{"formula": "Heusler InCu2Sc", "xc": "GGA-PBE", "calculated energy gap [eV]": 0.00}